{"formula": "iron niobium oxide FeNb2O6", "sg": "P2_1/c, monoclinic", "lab value": "FeNb2O6 (columbite, Pbcn): band gap 2.08 eV (Fe2+ to Nb5+ charge transfer)", "xc": "r2SCAN+U", "calculated smallest direct band-gap energy Eg,dir [eV]": 1.70}
{"formula": "KTaS4", "sg": "C2/c", "xc": "r2SCAN+rVV10", "average K Bader charge [e]": 0.84, "average Ta Bader charge [e]": 2.18, "average S Bader charge [e]": -0.76}
{"formula": "TaNbMo2", "sg": "F-43m", "xc": "r²SCAN", "ε2 at 3 eV excluding the intraband (Drude) term": 22, "ε2 at 5 eV excluding the intraband (Drude) term": 21}
{"formula": "Li6MgSn2", "sg": "Pnnm", "xc": "r²SCAN", "volume [Å3/atom]": 18}
{"formula": "La2Pt4CuGe3", "sg": "P-4m2", "xc": "r²SCAN", "lanthanum electric field gradient (Vzz) [×10²¹ V/m²]": -2.62, "lanthanum electric field gradient (EFG) asymmetry parameter": 0.10, "magnitude of the La quadrupole coupling constant [MHz]": 13.0, "highest-frequency La NQR line [MHz]": 2.79, "copper electric field gradient (Vzz) [×10²¹ V/m²]": 2.66, "copper electric field gradient (EFG) asymmetry parameter": 0.00}
{"formula": "Ca2PdGa2", "sg": "C2/m", "xc": "r²SCAN", "C11 [GPa]": 70.1, "C12 [GPa]": 44.8, "C13 [GPa]": 39.0, "C22 [GPa]": 92.1, "C23 [GPa]": 43.6, "C33 [GPa]": 86.3}
{"formula": "rubidium thallium tin chloride Rb2Tl2SnCl6", "sg": "C2/m, monoclinic", "xc": "r2SCAN+rVV10", "rubidium electric field gradient (Vzz) [×10²¹ V/m²]": -2.51, "rubidium electric field gradient (EFG) asymmetry parameter": 0.81, "magnitude of the Rb quadrupole coupling constant [MHz]": 8.10, "highest-frequency Rb NQR line [MHz]": 4.47, "thallium electric field gradient (Vzz) [×10²¹ V/m²]": 2.22, "thallium electric field gradient (EFG) asymmetry parameter": 0.12}
{"formula": "Tl4SrU3O12", "sg": "Im-3m", "xc": "r²SCAN", "effective mass of electrons [m_e]": 7.30}
{"formula": "Sr3MgRh3", "sg": "Cmcm", "xc": "r²SCAN", "R(450 nm) [%]": 46, "R(550 nm) [%]": 51, "R(633 nm) [%]": 50, "R(650 nm) [%]": 51}
{"formula": "C15H10BrClO3", "sg": "P-1, triclinic", "xc": "r2SCAN+rVV10", "heat of formation [eV per atom]": -0.2}
{"formula": "As4HfNi3PdTi2", "sg": "Pm, monoclinic", "xc": "r²SCAN", "heat of formation [eV per atom]": -0.8}
{"formula": "NiPd4Cu5", "sg": "P4/mmm", "xc": "r²SCAN", "ρλ figure of merit along the worst transport axis [×10⁻¹⁶ Ω m²]": 13.7, "spin polarization P of the electric current [%]": 33}
{"formula": "La5AgGa4 intermetallic", "sg": "P4/mmm, tetragonal", "xc": "r²SCAN", "ε2 at 3 eV excluding the intraband (Drude) term": 9.5, "ε2 at 5 eV excluding the intraband (Drude) term": 6.6}
{"formula": "magnesium manganese scandium sulfide MgMnSc4S8", "sg": "R3m, rhombohedral", "xc": "r²SCAN", "B0 [GPa]": 76}
{"formula": "FeCo2 intermetallic", "sg": "P-1, triclinic", "xc": "HSE", "calculated energy gap [eV]": 0.0}
{"formula": "C6H14MgN8O14", "sg": "P-1", "xc": "r2SCAN+rVV10", "n(C 2p) per atom summed over filled states": 2.6, "DOS-weighted average of E − E_VBM over occupied C 2p states [eV]": -4.54, "n(O 2p) per atom summed over filled states": 4.7, "DOS-weighted average of E − E_VBM over occupied O 2p states [eV]": -3.08, "n(N 2p) per atom summed over filled states": 2.6, "DOS-weighted average of E − E_VBM over occupied N 2p states [eV]": -4.74}
{"formula": "La2GaSn2 intermetallic", "sg": "C2/m, monoclinic", "xc": "r²SCAN", "plasma energy [eV]": 1.43, "Fermi velocity vF (rms) [×10⁵ m/s]": 3.70, "figure of merit ρ0λ [×10⁻¹⁶ Ω m²]": 94.0, "minimum plasma energy ħω_p [eV]": 1.19, "maximum plasma frequency [eV]": 1.55, "ρλ product along the best axis [×10⁻¹⁶ Ω m²]": 77.9}
{"formula": "ordered SrSe0.8S0.2", "sg": "I4/mmm, tetragonal", "xc": "r2SCAN+rVV10", "effective mass of electrons [m_e]": 0.40}
{"formula": "ZrTaAl4 intermetallic", "sg": "F-43m, cubic", "xc": "r²SCAN", "CIELAB lightness L*": 78, "colour parameter a*": 2, "CIE b*": -2, "CIE 1976 a,b chroma": 2}
{"formula": "HfZrAu intermetallic", "sg": "I4mm, tetragonal", "xc": "r²SCAN", "real permittivity ε′ at 633 nm": 6.8, "Im(ε) at 633 nm": 22}
{"formula": "La3Pd2Au4 intermetallic", "sg": "C2/m, monoclinic", "xc": "r²SCAN", "B0 [GPa]": 76}
{"formula": "BaScPt2Ga2 intermetallic", "sg": "P-3m1, trigonal", "xc": "r²SCAN", "CIELAB lightness L*": 77, "colour parameter a*": 10, "CIE b*": 5, "CIE 1976 a,b chroma": 11}
{"formula": "rubidium nickel cobalt chloride RbNiCoCl6", "sg": "P312, trigonal", "xc": "r2SCAN+U+rVV10", "average Rb Bader charge [e]": 0.89, "average Ni Bader charge [e]": 1.18, "average Co Bader charge [e]": 1.25, "average Cl Bader charge [e]": -0.55}
{"formula": "VAl8 intermetallic", "sg": "I4/mmm, tetragonal", "xc": "r²SCAN", "ε2 at 0.5 eV excluding the intraband (Drude) term": 184, "ε2 at 0.75 eV excluding the intraband (Drude) term": 124, "ε2 at 1 eV excluding the intraband (Drude) term": 89, "ε2 at 1.25 eV excluding the intraband (Drude) term": 67, "ε2 at 1.5 eV excluding the intraband (Drude) term": 58, "ε2 at 2 eV excluding the intraband (Drude) term": 41}